Calculated properties

At the HSE06 level, a C–Te defect pair (CSi–TeSi) in Si (silicon) (charge +1, spin 1/2, about C3v symmetry, nucleus: Si with 4 Si at 2.36 Å, 9.24 Å from the atom with the most spin, mean of 3 alike) (remark: sensitive to the k-mesh) shows a site spin magnetisation (Voronoi-cell integration) of 0.003 electrons, a local s-channel spin population (PAW-sphere projection) of 0.001 electrons and a l = 1 component of the spin population in the atom's PAW sphere of 0.001 electrons.

At the PBEsol on HSE06 geometries level, a Zr–Cu defect pair (Zr$_{\mathrm{Si}}$–Cu$_{\mathrm{i}}$) in low quartz (silica) (charge +2, spin 1/2, about C1 symmetry, nucleus: Cu with 4 O at 1.88 to 2.28 Å, part of the defect and with the most spin) shows a site spin magnetisation (Voronoi-cell integration) of 0.608 electrons.

According to DD-PBE0 on HSE06 geometries, a C–Sc defect pair (CO–ScHf) in monoclinic hafnium oxide (charge +2, spin 1/2, on the O site with 3 Hf at a mean 2.08 Å, about C1 symmetry, nucleus: Hf with 7 O at 2.07 to 2.21 Å, 2.9 Å from the atom with the most spin) has a site spin magnetisation (Voronoi-cell integration) of 0.010 electrons.

According to r²SCAN on HSE06 geometries, a W–vacancy defect pair (WHf–VZr) in HfZrO$_4$ (HZO) (Pc, monoclinic) (polar orthorhombic phase, Hf and Zr in alternate (001) planes, charge -1, spin 1/2, about C1 symmetry, nucleus: Hf with 7 O at 2.01 to 2.29 Å, 4.18 Å from the atom with the most spin) (remark: this charge is never the stable one) has a site spin magnetisation (Voronoi-cell integration) of 0.007 electrons.

According to HSE06, interstitial Ti in diamond-cubic Ge (Fd-3m) (at the measured lattice, charge +2, spin 1, about C3v symmetry, nucleus: Ge with 4 Ge at 2.44 to 2.45 Å, 5.02 Å from the atom with the most spin, mean of 3 alike) has a site spin magnetisation (Voronoi-cell integration) of 0.007 electrons, a local s-channel spin population (PAW-sphere projection) of 0.004 electrons and a l = 1 component of the spin population in the atom's PAW sphere of 0.002 electrons.

According to HSE06, a Pt substitutional on Zr (PtZr) in monoclinic zirconia (P2$_1$/c, monoclinic) (charge +2, spin 1, about C1 symmetry, nucleus: Zr with 7 O at 2.05 to 2.28 Å, 3.72 Å from the atom with the most spin) (remark: a lower, rearranged state exists) has a site spin magnetisation (Voronoi-cell integration) of 0.001 electrons, a local s-channel spin population (PAW-sphere projection) of 0.002 electrons, a l = 1 component of the spin population in the atom's PAW sphere of 0.001 electrons and an integrated d spin density inside the atomic PAW sphere of -0.001 electrons.

At the PBEsol on HSE06 geometries level, a Se substitutional on C (SeC) in 4H-silicon carbide (P6$_3$mc, hexagonal) (4H polytype, charge +1, spin 1/2, on the hexagonal site of C, about Cs symmetry, nucleus: Se with 4 Si at 2.24 to 2.35 Å, part of the defect, 2.35 Å from the atom with the most spin) shows a site spin magnetisation (Voronoi-cell integration) of 0.021 electrons.

According to HSE06, a N–vacancy defect pair (NO–VY) in cubic yttrium oxide (Ia$\bar{3}$, cubic) (charge -3, spin 1/2, on the Y site with 6 O at a mean 2.28 Å, about C1 symmetry, nucleus: Y with 5 O at 2.12 to 2.40 Å and 1 N at 2.31 Å, 2.31 Å from the atom with the most spin) has a site spin magnetisation (Voronoi-cell integration) of 0.009 electrons, a l = 1 component of the spin population in the atom's PAW sphere of 0.004 electrons, an integrated d spin density inside the atomic PAW sphere of 0.009 electrons and a f-electron spin density integrated over the atomic PAW sphere of 0.004 electrons.

At the HSE06 level, a Mo substitutional on Al (MoAl) in alpha-alumina (R$\bar{3}$c, rhombohedral) (charge +1, spin 1, about C1 symmetry, nucleus: Mo with 6 O at 1.94 to 2.05 Å, part of the defect and with the most spin) shows a site spin magnetisation (Voronoi-cell integration) of 1.577 electrons, a local s-channel spin population (PAW-sphere projection) of 0.006 electrons, an integrated d spin density inside the atomic PAW sphere of 1.474 electrons and a f-electron spin density integrated over the atomic PAW sphere of 0.002 electrons.

According to DD-PBE0 on HSE06 geometries, a Mn–N defect pair (Mn$_{\mathrm{Ga}}$–N$_{\mathrm{i}}$) in GaN (gallium nitride) (charge 0, spin 5/2, about C1 symmetry, nucleus: Mn with 5 N at 1.89 to 2.07 Å, part of the defect and with the most spin) (remark: a state with opposed spins is lower; not HSE06's ground state) has a site spin magnetisation (Voronoi-cell integration) of 3.828 electrons.

At the PBEsol on HSE06 geometries level, a C–vacancy defect pair (CAs–VAs) in GaAs (gallium arsenide) (charge +1, spin 1/2, about Cs symmetry, nucleus: Ga with 1 C at 1.98 Å and 2 As at 2.46 Å, 4.74 Å from the atom with the most spin) (remark: this charge is never the stable one) shows a site spin magnetisation (Voronoi-cell integration) of 0.039 electrons.

According to r²SCAN on HSE06 geometries, interstitial Mn in zinc-blende SiGe (F-43m) (an ordered alloy, charge +1, spin 2, about C3v symmetry, nucleus: Ge with 4 Si at 2.40 to 2.46 Å and 1 Mn at 2.81 Å, 2.81 Å from the atom with the most spin, mean of 3 alike) has a site spin magnetisation (Voronoi-cell integration) of 0.029 electrons.